Computed values

| formula | symmetry | case | functional | remark | result |
|---|---|---|---|---|---|
| Cu2GaAlTe4 | I-4 | at 300 K | r2SCAN+rVV10 | - | size of cubic forces relative to harmonic forces in per cent for classical thermal motion 21; percent 4-phonon contribution to τ⁻¹ of heat-carrying phonons 17; tunnelling contribution as a percentage of thermal conductivity 1 |
| orthorhombic SnMnCs2Te4 | #70 | - | r2SCAN+rVV10 and PBEsol+U | - | strongest IR peak position 162 1/cm; band strength A of the most intense IR absorption 369 km/mol; total infrared intensity 681 km/mol; highest polar longitudinal optical phonon frequency 209 1/cm |
| trigonal CaGeIrO6 | #163 | at T = 300 K | r2SCAN | - | median heat-carrier speed in the least thermally conductive direction 1.8 km s⁻¹; median phonon lifetime (heat-carrying modes, minimum-κ direction) 17 ps |
| spinel Co2SiO4 | - | - | r2SCAN+U and HSE06 | - | εs 8.9 |
| C16H8Cl2Cu2N4O2 | P-1 | holes | HSE06 with spin–orbit coupling | The holes are so heavy that they may hop rather than move in bands, which the calculation assumes | Seebeck coefficient at 600 K and a carrier concentration of 1e+18 cm⁻³ 667 μV K⁻¹; Seebeck coefficient at 600 K and a carrier concentration of 1e+19 cm⁻³ 552 μV K⁻¹; Seebeck coefficient at 600 K and a carrier concentration of 1e+20 cm⁻³ 355 μV K⁻¹; Seebeck coefficient at 600 K and a carrier concentration of 1e+21 cm⁻³ 156 μV K⁻¹ |
| hexagonal NbNaSeS | #186 | - | r2SCAN | - | Na-projected ⟨ωph⟩ 179 1/cm; Nb-projected ⟨ωph⟩ 210 1/cm; Se-projected ⟨ωph⟩ 178 1/cm; S-projected ⟨ωph⟩ 284 1/cm |
| orthorhombic Ba5Se4S | #71 | at T = 600 K | r2SCAN+rVV10 | - | lattice contribution to the thermal conductivity 2.7 W/m·K; kL (no isotope scattering) 2.7 W/m·K; phonon thermal conductivity κph in grains of size 100 nm 2.0 W/m·K; thermal diffusivity due to phonons 2.3 mm²/s; constant-volume heat capacity 1.16 MJ/(m³ K); specific-heat-weighted anharmonic phonon linewidth in percent of frequency 3.7 |
| orthorhombic BPS4 | #23 | - | r2SCAN+rVV10 and r2SCAN | - | strongest IR peak position 559 1/cm; band strength A of the most intense IR absorption 1621 km/mol; total infrared intensity 2450 km/mol; highest polar longitudinal optical phonon frequency 747 1/cm |